Calculated properties

Co2Sb [P4/nmm] by DFT-LDA (remark: doubtful: it includes the strain energy of another functional's geometry) -> enthalpy of formation 0.09 eV/atom
Hf3TiN4 [Pm-3m], neutral Hf vacancy defect (Vac_Hf), 32-atom cell, chemical potentials of the pure elements by DFT (PBEsol) (remark: doubtful: it includes the strain energy of another functional's geometry) -> E_form 3.35 eV
TaSi2C2Sn [Imm2], N dopant on a C site (N_C) (next to 4 Si), doped with 25% nitrogen by PBE+rVV10L -> electronic DOS in a window of about ±0.4 eV centered on the Fermi energy 0.204 states/eV per atom
Sn2S2SeTe [Cm], two-dimensional crystal, 1 layer thick by DFT-LDA -> electronic DOS in a window of about ±0.2 eV centered on the Fermi energy 0.212 states/eV per atom